{"formula": "orthorhombic NbPdSi", "sg": "No. 62", "case": "silver replacing palladium, 1 in every 8 substituted", "xc": "HSE06", "average DOS within approximately ±0.4 eV of the Fermi level [states/eV per atom]": 0.393}
{"formula": "monoclinic S₄Se₄Sn₃W", "sg": "No. 8", "case": "neutral missing selenium atom (site 3 of 3), 24 atoms per supercell", "xc": "r2SCAN", "average DOS within approximately ±0.4 eV of the Fermi level [states/eV per atom]": 0.360}
{"formula": "marcasite-type N₂Ru", "case": "copper replacing ruthenium, 1 in every 8 substituted", "xc": "HSE12", "average DOS within approximately ±0.4 eV of the Fermi level [states/eV per atom]": 0.153}
{"formula": "trigonal HfOsP", "sg": "No. 157", "xc": "SCAN+rVV10", "average DOS within approximately ±0.4 eV of the Fermi level [states/eV per atom]": 0.424}
{"formula": "orthorhombic CuO₃Sr₂", "sg": "No. 71", "case": "carbon replacing oxygen (next to 1 Cu), 1 in every 15 substituted", "xc": "r²SCAN+rVV10", "average DOS within approximately ±0.4 eV of the Fermi level [states/eV per atom]": 0.247}
{"formula": "trigonal Co₂Ga₂Ge", "sg": "No. 164", "xc": "r²SCAN+rVV10+SOC", "average DOS within approximately ±0.4 eV of the Fermi level [states/eV per atom]": 0.615}
{"formula": "rhombohedral Al₈C₃N₄", "sg": "No. 166", "xc": "PBEsol", "average DOS within approximately ±0.4 eV of the Fermi level [states/eV per atom]": 0.096}
{"formula": "monoclinic Ga₄Pd₄Y₃", "sg": "No. 12", "case": "neutral gallium antisite on the palladium site (9-fold site), 33 atoms per supercell", "xc": "BEEF-vdW", "remark": "doubtful: the average over energy may be far from the value at the Fermi level itself, and can even change the other way", "average DOS within approximately ±0.4 eV of the Fermi level [states/eV per atom]": 0.560}
{"formula": "anti-ReO3-type NNa₃", "case": "phosphorus replacing nitrogen, 1 in every 8 substituted", "xc": "HSE06", "average DOS within approximately ±0.4 eV of the Fermi level [states/eV per atom]": 0.539}
{"formula": "orthorhombic Ba₂Si₃Zn", "sg": "No. 69", "xc": "r²SCAN+SOC", "average DOS within approximately ±0.4 eV of the Fermi level [states/eV per atom]": 0.391}
{"formula": "monoclinic Se₃Zr", "sg": "No. 11", "xc": "rVV10", "remark": "doubtful: the average over energy may be far from the value at the Fermi level itself, and can even change the other way", "average DOS within approximately ±0.4 eV of the Fermi level [states/eV per atom]": 0.115}
{"formula": "Ra2LuMoO6", "sg": "I4/mmm", "case": "P substituting for O, 1 in 18", "xc": "PBEsol", "average DOS within approximately ±0.4 eV of the Fermi level [states/eV per atom]": 0.307}
{"formula": "monoclinic Au₂IrZn₅", "sg": "No. 12", "case": "neutral missing zinc atom (next to 4 Ir and 8 Zn), 32 atoms per supercell", "xc": "vdW-DF2", "average DOS within approximately ±0.4 eV of the Fermi level [states/eV per atom]": 0.274}
{"formula": "enargite-type Cu₃S₄Sb", "case": "tantalum replacing antimony, 1 in every 4 substituted", "xc": "optB88-vdW", "average DOS within approximately ±0.4 eV of the Fermi level [states/eV per atom]": 0.244}
{"formula": "rhombohedral Cu₂Ge₂Mg₂Y", "sg": "No. 166", "case": "tin replacing germanium, 1 in every 8 substituted", "xc": "r2SCAN", "average DOS within approximately ±0.4 eV of the Fermi level [states/eV per atom]": 0.206}
{"formula": "Zr4CO", "sg": "P2/m", "case": "neutral C interstitial, 24-atom cell", "xc": "PBEsol", "average DOS within approximately ±0.4 eV of the Fermi level [states/eV per atom]": 0.622}